* Mn2Ga2Se5, gallium-site silicon in a sheet, 12.5% Si: r²SCAN (remark: not the ground state; doubtful) WF 3.78 eV
* Au5Zn2 (space group C2/c), (001) face, 11.0 Å film: vdW-DF2 WF 4.66 eV